hexagonal Ti$_{4}$AlC$_{2}$S (space group P-6m2, no. 187), (11-20) face, 4.7 Å film by HISS (remark: doubtful: it includes the strain energy of another functional's geometry) => surface energy 2.61 J/m2
cubic CaCu$_{4}$In (space group F-43m, no. 216), N$_{\mathrm{i}}^{0}$ defect, 24-atom cell by HSE06 hybrid DFT => density of states within about 0.4 eV of the Fermi level 0.301 states/eV per atom
NiAuTe4 (space group P2/m), Al substituting for Au, 1 in 4 by DFT (PBEsol) => substitution energy -0.59 eV
tetragonal BaPbCl$_{4}$ (space group P4/mmm, no. 123), (101) face, 12.2 Å film by r2SCAN meta-GGA => surface energy 0.20 J/m2
tetragonal CaAu$_{6}$Ge$_{2}$ (space group P4/mmm, no. 123), Pd$_{\mathrm{Au}}$ defect (12-fold site), 1 in 24 by rMS-RPBEl => density of states within about 0.4 eV of the Fermi level 0.320 states/eV per atom
Au2Ag (space group Pnma), (100) surface, 11.6 Å film by r2SCAN meta-GGA => density of states within about 0.2 eV of the Fermi level 0.292 states/eV per atom
orthorhombic MnCo$_{5}$ (space group Amm2, no. 38) by SevenNet-l3i5 (machine-learned potential) => shear modulus (Hill average) 100.3 GPa, Young's modulus (Hill average) 228.5 GPa, highest zone-centre vibration of the computed cell 334.9 cm⁻¹, Poisson's ratio (Hill average) 0.139, longitudinal speed of sound in a polycrystal 5.106 km/s, transverse speed of sound in a polycrystal 3.305 km/s
trigonal FeCo$_{8}$Ni$_{3}$ (space group P-31m, no. 162), (10-10) face, 11.1 Å film by optB88-vdW (remark: doubtful: it includes the strain energy of another functional's geometry) => surface energy 2.98 J/m2
beta-Ta$_{2}$N, Cl$_{\mathrm{N}}$ defect (site 2 of 2), 1 in 9 by r2SCAN meta-GGA => lattice constant a 5.352 Å, lattice constant c 4.980 Å, mean distance from the doped site to its 6 nearest neighbours 2.370 Å, change in volume per atom 3.333 %
cubic Y$_{3}$Al (space group Pm-3m, no. 221), (111) face, 10.9 Å film by PET-OMat-S (machine-learned potential) => surface energy 0.92 J/m2
rhombohedral Ca$_{2}$LaZn$_{2}$Ga$_{2}$ (space group R-3m, no. 166), V$_{\mathrm{Zn}}^{0}$ defect, 28-atom cell, from the pure elements by PET-OMat-S (machine-learned potential) => defect formation energy 1.13 eV
triclinic ZnCd$_{3}$Hg$_{2}$S$_{6}$ (space group P1, no. 1) by PET-OMat-S (machine-learned potential) => bulk modulus 53 GPa
Hg2Zn5Cd3S2Te8 (space group P1) by r2SCAN meta-GGA => volume 29.6 Å³/atom
Ca2Pt7CuP3 (space group I-4m2), neutral Pt vacancy (site 2 of 4), 26-atom cell, from the pure elements by r2SCAN+SOC (remark: doubtful: it includes the strain energy of another functional's geometry) => defect formation energy 1.69 eV
AgCl (space group R3m) by HSE06 hybrid DFT => calculated widest gap near the Fermi level 2.718 eV, calculated gap between filled and empty levels 2.718 eV; vs lab value: AgCl (Fm-3m): band gap = 3.2 eV (indirect)
hexagonal KAs$_{4}$O$_{6}$Br (space group P6/mmm, no. 191), Sn$_{\mathrm{As}}$ defect, 1 in 12 by mTASK => net spin moment of the cell 1 μB, largest spin moment on one atom 0.419 μB